Calculated properties

formula & system & method & remark & log10 of the defect's diffusivity in cm²/s (at 100 °C, Fermi level at the conduction band minimum, with trapping at charge 0) & log10 of the defect's diffusivity in cm²/s (at 200 °C, Fermi level at the conduction band minimum, with trapping at charge 0) & log10 of the defect's diffusivity in cm²/s (at 300 °C, Fermi level at the conduction band minimum, with trapping at charge 0) & log10 of the defect's diffusivity in cm²/s (at 400 °C, Fermi level at the conduction band minimum, with trapping at charge 0) \\
\hline
low-density amorphous InGaZnO4 (4.75 g/cm³) with an O vacancy & 168-atom sample no. 1 & HISS + transition-state theory with r²SCAN prefactors & a learned potential made the glass; not checked against measurements & -38.3 & -30.1 & -24.7 & -21.0 \\